DFT results

Task: estimate the r²SCAN+rVV10 result for the reaction Mo(CO)6 → Mo(CO)5* + CO at a full inhibitor layer of butyl(dimethylamino)dimethylsilane (bound by SiMe2(nBu)(NMe2) + H* → SiC6H15* + C2H7N; 2.1 per nm²), less one molecule per cell, on amorphous SiO2 with 4.1 OH per 100 Å² of surface (1.45 nm² cell) (remark: one patch of a glass that a learned potential made; the slab has a lower form).
Answer: length of the reacting Mo–O bond in the transition-state structure 2.74 Å and length of the reacting Mo–C bond in the transition-state structure 2.92 Å

Task: estimate the r²SCAN+rVV10 result for the reaction O-H* + MoCl5 → O-MoCl4* + HCl at a full inhibitor layer of (dimethylamino)trimethylsilane (bound by SiMe3(NMe2) + H* → SiC3H9* + C2H7N; 2.5 per nm²) on amorphous Si2N2O with 1.7 NH2, 3.4 OH and 3.4 NH per nm² (1.18 nm² cell) (remark: one patch of a glass that a learned potential made; the slab has a lower form).
Answer: length of the reacting Mo–O bond in the transition-state structure 1.99 Å, length of the reacting O–H bond in the transition-state structure 1.40 Å, length of the reacting Mo–Cl bond in the transition-state structure 2.75 Å and length of the reacting H–Cl bond in the transition-state structure 1.40 Å

Task: estimate the r²SCAN+rVV10 result for the reaction MoCl5 → MoCl4* + Cl* at a full inhibitor layer of bis(dimethylamino)dimethylsilane (bound by SiMe2(NMe2)2 + H* → SiC4H12N* + C2H7N; 1.7 per nm²) on amorphous HfO2 with 6.7 OH per 100 Å² of surface (1.19 nm² cell) (remark: an unconfirmed saddle; one patch of a glass that a learned potential made).
Answer: length of the reacting Mo–O bond in the transition-state structure 2.70 Å, length of the reacting Cl–Hf bond in the transition-state structure 4.91 Å, length of the reacting Mo–Cl bond in the transition-state structure 2.26 Å and length of the reacting O–Hf bond in the transition-state structure 2.17 Å

Q: What does r²SCAN+rVV10 give for the reaction [C4H7O2]* + Mo(CO)6 → [C4H7O2]Mo(CO)5* + CO at a full inhibitor layer of butanoic acid (bound by nPrCOOH + NH2* → C4H7O2* + NH3; 4.3 per nm²) on a-Si3N4 with an areal density of 4.3 per nm² for NH2 and 4.3 per nm² for NH (1.16 nm² cell) (remark: one patch of a glass that a learned potential made; the slab has a lower form)?
A: The length of the reacting Mo–O bond in the transition-state structure is 2.80 Å and the length of the reacting Mo–C bond in the transition-state structure is 2.98 Å.

Task: estimate the r²SCAN+rVV10 result for the reaction [O]* + Mo(CO)6 → [O]Mo(CO)5* + CO at a full inhibitor layer of CF3COOH (bound by CF3COOH → C2OF3* + O* + ½ H2; 3.9 per nm²) on clean Mo(110) (1.54 nm² cell).
Answer: length of the reacting Mo–O bond in the transition-state structure 3.87 Å and length of the reacting Mo–C bond in the transition-state structure 3.03 Å

Task: estimate the r²SCAN+rVV10 result for the reaction [C2H3O2]* + MoO2Cl2 → Cl* + [C2H3O2]MoO2Cl* at a full inhibitor layer of acetic acid (bound by AcOH → C2H3O2* + ½ H2; 7.6 per nm²) on clean Ru(0001) (1.57 nm² cell) (remark: an unconfirmed saddle).
Answer: length of the reacting Mo–O bond in the transition-state structure 3.86 Å, length of the reacting Mo–Cl bond in the transition-state structure 2.92 Å, length of the reacting Cl–Ru bond in the transition-state structure 3.43 Å and length of the reacting O–Ru bond in the transition-state structure 2.11 Å

Q: What does r²SCAN+rVV10 give for the reaction MoCl5 → MoCl4* + Cl* at a full inhibitor layer of butylphosphonic acid (bound by BuPO3H2 + OH* → PC4H10O3* + H2O; 3.4 per nm²) on amorphous TiO2 with 4.1 OH per 100 Å² of surface (1.46 nm² cell) (remark: an unconfirmed saddle; one patch of a glass that a learned potential made)?
A: The length of the reacting Mo–O bond in the transition-state structure is 2.74 Å, the length of the reacting Cl–Ti bond in the transition-state structure is 3.86 Å, the length of the reacting Mo–Cl bond in the transition-state structure is 2.24 Å and the length of the reacting O–Ti bond in the transition-state structure is 2.65 Å.

Task: estimate the r²SCAN+rVV10 result for the reaction [C5H9O2]* + Mo(CO)6 → [C5H9O2]Mo(CO)5* + CO at a full inhibitor layer of pivalic acid (bound by tBuCOOH + OH* → C5H9O2* + H2O; 3.6 per nm²) on amorphous Al2O3 with 7.2 OH per 100 Å² of surface (1.11 nm² cell) (remark: one patch of a glass that a learned potential made; the slab has a lower form).
Answer: length of the reacting Mo–O bond in the transition-state structure 3.26 Å and length of the reacting Mo–C bond in the transition-state structure 3.15 Å

Q: What does r²SCAN+rVV10 give for the reaction MoOF4 → MoF4* + O* at a full inhibitor layer of butanethiol (bound by BuSH → C4H9* + S* + ½ H2; 2.7 per nm²) on bare W(110) (1.48 nm² cell) (remark: an unconfirmed saddle; the inhibitors move aside, over an unknown barrier)?
A: The length of the reacting Mo–O bond in the transition-state structure is 2.02 Å, the length of the reacting Mo–W bond in the transition-state structure is 2.59 Å and the length of the reacting O–W bond in the transition-state structure is 2.76 Å.

Q: What does r²SCAN+rVV10 give for the reaction [C5H7O2]* + Mo(C6H6)2 → [C5H7O2]Mo(C6H6)* + C6H6 at a full inhibitor layer of acetylacetone (enol) (bound by Hacac → C5H7O2* + ½ H2; 3.4 per nm²), less one molecule per cell, on TiN (100), bare (1.78 nm² cell)?
A: The length of the reacting Mo–O bond in the transition-state structure is 2.56 Å, the shortest of the 6 reacting Mo–C distances at the transition state is 2.53 Å and the reacting molybdenum–carbon distance at the transition state, longest of 6 is 4.13 Å.